Computed values

Calculations on the reaction Ru(acac)3 → C15H20O6Ru* + H* (by C-H scission; Ru(acac)3 = tris(acetylacetonato)ruthenium) on bare tungsten(110) (A = 1.48 nm² per cell) with RPBE//r2SCAN+rVV10 (remark: r2SCAN+rVV10 missed its lab check on barriers; a lower path may exist; crowded by its periodic images) yield a transition-state energy (relative to the separated reactants) of -0.70 eV. Calculations on the reaction RuO4 → RuO3* + O* at a full inhibitor layer of isopropanol (bound by iPrOH → C3H7O* + ½ H2; 3.4 per nm²) on bare copper(111) (A = 1.48 nm² per cell) with r2SCAN+rVV10 (remark: not checked against measurements; the inhibitors move aside, over an unknown barrier) yield a transition-state energy (relative to the separated reactants) of -2.81 eV, an activation barrier (from the adsorbed state) of 0.79 eV, a shift of the transition-state energy by the inhibitor (inhibited less uninhibited surface, each at its best site) of 0.00 eV and a reaction energy (from the separated reactants to the adsorbed products) of -3.43 eV. Calculations on the reaction O-H* + Co(iPr-amd)2 → O-Co(iPr-amd)* + HiPr-amd (Co(iPr-amd)2 = bis(N,N'-diisopropylacetamidinato)cobalt) at a full inhibitor layer of (dimethylamino)trimethylsilane (bound by SiMe3(NMe2) + H* → SiC3H9* + C2H7N; 2.8 per nm²) on amorphous SiO₂ with 4.1 OH/nm² (A = 1.45 nm² per cell) with ωB97M-V//r2SCAN+rVV10 (remark: not checked against measurements; a higher saddle may lie on the way; from a constrained structure, not a true saddle; one patch of a glass that a learned potential made; the slab has a lower form; the true top may be higher) yield a transition-state energy (relative to the separated reactants) of 1.21 eV, an activation barrier (from the adsorbed state) of 2.17 eV and a shift of the transition-state energy by the inhibitor (inhibited less uninhibited surface, each at its best site) of 2.18 eV. Calculations on the reaction O-H* + Ti(NMe2)4 → O-Ti(NMe2)3* + HNMe2 (Ti(NMe2)4 = tetrakis(dimethylamido)titanium) on disordered RuO₂ layer on Ru(0001), with 3.8 OH per nm² (a model of ruthenium's native oxide) (A = 1.57 nm² per cell) with optB88-vdW//r2SCAN+rVV10 (remark: r2SCAN+rVV10 missed its lab check on barriers; a structure isn't fully relaxed; its electronic state is in doubt; one patch of a glass that a learned potential made) yield a transition-state energy (relative to the separated reactants) of -2.54 eV. With r2SCAN+rVV10, we obtain for the reaction F* + MoOCl4 → Cl* + MoOFCl3 on F-terminated TiN(111) (a full F monolayer on the sites of the next N layer) (A = 0.93 nm² per cell) (remark: this method missed its lab check on barriers; a lower path may exist; a structure isn't fully relaxed; its electronic state is in doubt; other bonds change too; the path was followed in a higher electronic state; the saddle may be that of another motion) a transition-state energy (relative to the separated reactants) of -0.94 eV and a largest barrier from a minimum on the path itself of 0.66 eV. Calculations on the reaction Ru(tmm)(CO)3 → Ru(tmm)(CO)2* + CO (Ru(tmm)(CO)3 = tricarbonyl(trimethylenemethane)ruthenium) at a full inhibitor layer of (dimethylamino)trimethylsilane (bound by SiMe3(NMe2) + H* → SiC3H9* + C2H7N; 2.3 per nm²), less one molecule per cell, on hydroxylated rutile SnO2(110), with 4.7 terminal OH and 4.7 bridging OH per nm² (1.29 nm² cell) with HSE06-D3(BJ)//r2SCAN+rVV10 (remark: not checked against measurements; an unconfirmed saddle; sensitive to the slab's thickness) yield a transition-state energy (relative to the separated reactants) of 1.09 eV, an activation barrier (from the adsorbed state) of 1.85 eV and a shift of the transition-state energy by the inhibitor (inhibited less uninhibited surface, each at its best site) of 0.03 eV. Calculations on the reaction O-H* + Hf(NMe2)4 → O-Hf(NMe2)3* + HNMe2 (Hf(NMe2)4 = tetrakis(dimethylamido)hafnium) at a full inhibitor layer of butylphosphonic acid (bound by BuPO3H2 → PC4H10O3* + H*; 2.8 per nm²) on wurtzite CoO(0001) with 5.7 bridging OH per nm² (a model of cobalt's native oxide) (1.40 nm² cell) with r2SCAN+rVV10 (remark: not checked against measurements; a surface atom is drawn up, over an unknown barrier; an unconfirmed saddle; other bonds change too; the true top may be higher) yield a transition-state energy (relative to the separated reactants) of -0.96 eV and an activation barrier (from the adsorbed state) of 0.02 eV. With rev-vdW-DF2//r2SCAN+rVV10, we obtain for the reaction [C5H4N]* + MoO2Cl2 → Cl* + [C5H4N]MoO2Cl* at a full inhibitor layer of pyridine (bound by pyridine → C5H4N* + ½ H2; 4.6 per nm²) on bare molybdenum(110) (A = 1.54 nm² per cell) (remark: not checked against measurements; from a constrained structure, not a true saddle) a transition-state energy (relative to the separated reactants) of 0.27 eV. With ωB97M-V//r2SCAN+rVV10, we obtain for the reaction [CH3S]* + HfCl4 → Cl* + [CH3S]HfCl3 at a full inhibitor layer of methanethiol (bound by MeSH + OH* → CH3S* + H2O; 3.3 per nm²) on amorphous HfO₂ with 6.7 OH/nm² (A = 1.19 nm² per cell) (remark: not checked against measurements; from a constrained structure, not a true saddle; one patch of a glass that a learned potential made; the constraint may raise the top; the products lie above the transition state) a transition-state energy (relative to the separated reactants) of -0.63 eV. Calculations on the reaction O-H* + Ru(EtCp)2 → O-Ru(EtCp)* + EtCpH (Ru(EtCp)2 = bis(ethylcyclopentadienyl)ruthenium) at a full inhibitor layer of aniline (bound by aniline + OH* → C6H6N* + H2O; 3.3 per nm²) on hydroxylated hexagonal La2O3(0001), with 10.0 OH per nm² (1.20 nm² cell) with r2SCAN+rVV10 (remark: not checked against measurements; from a constrained structure, not a true saddle; the slab has a lower form; the surface has many forms, and lower ones may exist) yield a transition-state energy (relative to the separated reactants) of 4.99 eV, an activation barrier (from the adsorbed state) of 5.77 eV and a shift of the transition-state energy by the inhibitor (inhibited less uninhibited surface, each at its best site) of 3.69 eV. With optB88-vdW//r2SCAN+rVV10, we obtain for the reaction Hf(NMe2)4 → C8H23HfN4* + H* (by C-H scission; Hf(NMe2)4 = tetrakis(dimethylamido)hafnium) at a full inhibitor layer of 1-octanethiol (bound by OctSH → C8H17S* + ½ H2; 5.7 per nm²) on bare Ru(0001) (1.57 nm² cell) (remark: not checked against measurements; a structure isn't fully relaxed; from a constrained structure, not a true saddle; the inhibitors move aside, over an unknown barrier) a transition-state energy (relative to the separated reactants) of 5.57 eV, an activation barrier (from the adsorbed state) of 6.27 eV and a shift of the transition-state energy by the inhibitor (inhibited less uninhibited surface, each at its best site) of 8.30 eV. Calculations on the reaction Ru(acac)3 → RuC15H21O6* (in which its C bonds to the surface's O; Ru(acac)3 = tris(acetylacetonato)ruthenium) on hydroxylated (1̄11) surface of monoclinic ZrO₂, with 4.5 bridging OH groups per nm² (A = 1.33 nm² per cell) with r2SCAN+rVV10 (remark: this method missed its lab check on barriers; crowded by its periodic images) yield a transition-state energy (relative to the separated reactants) of -0.80 eV.